First-principles data

A Cl atom (bonded to 3 Ru of the surface; one of 2 alike) of the adsorbed product of the step WCl4* → WCl3* + Cl* (earlier: WCl5 dissociates at its bond to Cl) on bare Ru(0001) (coverage 0.99 per nm²) was studied in r2SCAN ΔSCF on r2SCAN+rVV10 geometries (remark: not checked against measurements; the product may have lower forms), where its Cl 2p3/2 XPS chemical shift referenced to Cl bonded to H in the free HCl molecule after addition of the adsorbate-free surface's work function equals -3.50 eV, its Cl 2p3/2 binding-energy shift excluding final-state relaxation, relative to Cl bound to H in gaseous HCl and aligned to the vacuum level by adding the adsorbate-free work function equals 0.99 eV and its final-state term of ΔBE(Cl 2p3/2) vs. Cl bonded to H in gas-phase HCl, after adding the work function Φ of the adsorbate-free surface equals -4.49 eV.